Calculated properties

- Na1 Se2 Tb1 (No. 166), holes: DFT-HSE06 maximum S²σ/τ at 300 K for abs(S) ≥ 100 μV/K 15 ×10¹⁰ W/(m K² s)
- O6 Si2 Sn1 (No. 15), holes: HSE06 with spin–orbit coupling (PF/τ)_max (300 K) 13 ×10¹⁰ W/(m K² s), (PF/τ)_max (600 K) 22 ×10¹⁰ W/(m K² s), (PF/τ)_max (900 K) 24 ×10¹⁰ W/(m K² s)
- As1 Ir1 Sb1 (No. 14), holes: HSE06 with spin–orbit coupling (PF/τ)_max (300 K) 17 ×10¹⁰ W/(m K² s), (PF/τ)_max (600 K) 51 ×10¹⁰ W/(m K² s), (PF/τ)_max (900 K) 80 ×10¹⁰ W/(m K² s)
- HgCdOSe (Pca21), holes: r2SCAN with spin–orbit coupling (remark: The undoped crystal's own electrons and holes change the coefficient by 10 μV/K or more up to 10²⁰ per cm³ at 300 K, up to 10²¹ at 600 K and up to 10²¹ at 900 K, and the second set's often at heavier doping and lower temperature too. Those values, of which some even have their sign reversed, hang on the overlap, and on giving electrons and holes the same relaxation time. r2SCAN can close a real gap. HSE06 gives these bands a gap of 0.16 eV) (PF/τ)_max (300 K) 11 ×10¹⁰ W/(m K² s), (PF/τ)_max (600 K) 22 ×10¹⁰ W/(m K² s), (PF/τ)_max (900 K) 24 ×10¹⁰ W/(m K² s)
- C1 Ga1 Sc3 (No. 221), electrons in the conduction band: r2SCAN with spin–orbit coupling (remark: The undoped crystal's own electrons and holes change the coefficient by 10 μV/K or more up to 10²⁰ per cm³ at 300 K, up to 10²⁰ at 600 K and up to 10²¹ at 900 K, and the second set's often at heavier doping and lower temperature too. Those values hang on the overlap, and on giving electrons and holes the same relaxation time. r2SCAN can close a real gap. HSE06 gives these bands no gap) (PF/τ)_max (300 K) 5.5 ×10¹⁰ W/(m K² s), (PF/τ)_max (600 K) 18 ×10¹⁰ W/(m K² s), (PF/τ)_max (900 K) 27 ×10¹⁰ W/(m K² s)
- Ba1 Cd1 Ge1 (No. 194), holes: HSE06 with spin–orbit coupling (PF/τ)_max (300 K) 2.6 ×10¹⁰ W/(m K² s), (PF/τ)_max (600 K) 7.4 ×10¹⁰ W/(m K² s), (PF/τ)_max (900 K) 16 ×10¹⁰ W/(m K² s)
- CBTSe (BaCu$_2$SnSe$_4$) (No. 40), holes: r2SCAN with spin–orbit coupling (remark: The undoped crystal's own electrons and holes change the coefficient by 10 μV/K or more up to 10¹⁹ per cm³ at 900 K, and the second set's often at heavier doping and lower temperature too. Those values, of which some even have their sign reversed, hang on the gap, and on giving electrons and holes the same relaxation time. r2SCAN usually makes a gap too narrow. HSE06 gives these bands a gap of 1.50 eV) (PF/τ)_max (300 K) 13 ×10¹⁰ W/(m K² s), (PF/τ)_max (600 K) 28 ×10¹⁰ W/(m K² s), (PF/τ)_max (900 K) 34 ×10¹⁰ W/(m K² s)
- lithium arsenide (Li$_3$As) (No. 194), holes: r2SCAN with spin–orbit coupling (remark: The undoped crystal's own electrons and holes change the coefficient by 10 μV/K or more up to 10¹⁸ per cm³ at 900 K, and the second set's often at heavier doping and lower temperature too. Those values hang on the gap, and on giving electrons and holes the same relaxation time. r2SCAN usually makes a gap too narrow. HSE06 gives these bands a gap of 1.08 eV) maximum S²σ/τ at 300 K for abs(S) ≥ 100 μV/K 5.2 ×10¹⁰ W/(m K² s)
- half-Heusler titanium cobalt antimonide, holes: r2SCAN with spin–orbit coupling (remark: The undoped crystal's own electrons and holes change the coefficient by 10 μV/K or more up to 10¹⁸ per cm³ at 900 K, and the second set's often at heavier doping and lower temperature too. Those values hang on the gap, and on giving electrons and holes the same relaxation time. HSE06 gives these bands a gap of 1.40 eV) (PF/τ)_max (300 K) 48 ×10¹⁰ W/(m K² s), (PF/τ)_max (600 K) 110 ×10¹⁰ W/(m K² s), (PF/τ)_max (900 K) 130 ×10¹⁰ W/(m K² s)
- Ag2ZnSnTe3S (Cm), holes: r2SCAN with spin–orbit coupling (remark: The undoped crystal's own electrons and holes change the coefficient by 10 μV/K or more up to 10¹⁹ per cm³ at 300 K, up to 10²⁰ at 600 K and up to 10²⁰ at 900 K, and the second set's often at heavier doping and lower temperature too. Those values, of which some even have their sign reversed, hang on the gap, and on giving electrons and holes the same relaxation time. r2SCAN usually makes a gap too narrow. HSE06 gives these bands a gap of 0.39 eV) (PF/τ)_max (300 K) 13 ×10¹⁰ W/(m K² s), (PF/τ)_max (600 K) 33 ×10¹⁰ W/(m K² s), (PF/τ)_max (900 K) 47 ×10¹⁰ W/(m K² s)
- wurtzite indium antimonide, electrons in the conduction band: HSE06 with spin–orbit coupling maximum S²σ/τ at 300 K for abs(S) ≥ 100 μV/K 0.46 ×10¹⁰ W/(m K² s), maximum S²σ/τ at 600 K for abs(S) ≥ 100 μV/K 1.5 ×10¹⁰ W/(m K² s)
- Cu1 K2 Se4 Ta1 (No. 70), electrons in the conduction band: r2SCAN with spin–orbit coupling (PF/τ)_max (300 K) 11 ×10¹⁰ W/(m K² s), (PF/τ)_max (600 K) 15 ×10¹⁰ W/(m K² s), (PF/τ)_max (900 K) 16 ×10¹⁰ W/(m K² s)